Calculated properties

GGA-PBEsol gives K4LiCuAsP [Cm] (remark: doubtful) a harmonic average of the effective mass of holes over crystal directions of 1.988 m₀.